Computed values

formula, system, functional, remark, net Co deposition per ALD cycle at 100 °C [atoms/nm²], net Si deposition per ALD cycle at 100 °C [atoms/nm²]
"CoSi thermal ALD with alternating Co₂(CO)₈ and SiH₃CH₃ pulses, Co₂(CO)₈ first, on CoSi(100) with mixed Co–Si termination", "doses: 10 Pa for 2 s then 100 Pa for 10 s, with 5 s purges", a mean-field microkinetic model on rev-vdW-DF2 (worse than guessing on published processes), "this model missed its lab check; growth from the precursor alone may be false; the model has no sink for the precursor's carbon, so any that stays limits growth; saturation is unsure, as dense layers rebuild the surface; self-limited growth, off the film's composition, with solid C favoured", 1.3, 2.5